First-principles data

At the hybrid DFT (HSE06) level, tetragonal ZnTl2 (I4/mcm) shows a bulk modulus of 30 GPa.